- Cd3STe2 [P-3m1]: DFT (PBE) ρ_calc 6.630 g/cm3, mean nearest-neighbor separation 2.931 Å, lattice constant a 4.169 Å, c lattice constant 10.39 Å, average of the 6 shortest interatomic distances from the Cd site 2.968 Å
- Zn5Sb [No. 155]: DFT (PBEsol) ρ_calc 6.699 g/cm3, mean nearest-neighbor separation 2.607 Å, lattice constant a 4.403 Å, c lattice constant 19.88 Å, average of the 12 shortest interatomic distances from the Zn site 3.004 Å
- BiSbO4 (bismuth antimonate) [No. 115]: DFT (PBE) ρ_calc 8.220 g/cm3, mean nearest-neighbor separation 2.182 Å, lattice constant a 3.689 Å, c lattice constant 5.859 Å, average of the 4 shortest interatomic distances from the Sb site 2.080 Å
- fcc copper: DFT-LDA ρ_calc 9.613 g/cm3, mean nearest-neighbor separation 2.495 Å, lattice constant a 3.528 Å, average of the 12 shortest interatomic distances from the Cu site 2.495 Å; vs observed: density = 8.93 g/cm³ (fcc), a = 3.61 Å (fcc, 298 K)